DFT results

organosilicate glass (SiCOH) with one methyl group to each Si (modelled as Si22C22O33H66), one Xe atom by r2SCAN+rVV10 (remark: not checked against measurements; the glass is a bond-switching model; in some cells what the saddle joins is unconfirmed, or the barrier is only a lower bound for its path, or one of the path's saddles is unconfirmed, so the barrier may be too low, or a lower path may be missing, or the top is approximate, as no saddle converged) -> median percolation barrier for permeation through 5 glass cells, each measured from the free gas 0.44 eV, activation energy for permeation with ZPE correction (peak of the most favourable route through the glass, measured from the free gas, median across 5 cells) 0.45 eV, activation energy for diffusion, from the most stable site to the top of the easiest path through the glass (median of 5 cells) 0.60 eV, E_diff incl. ZPE (top of easiest path through the glass vs. lowest site, median of 5 cells) 0.60 eV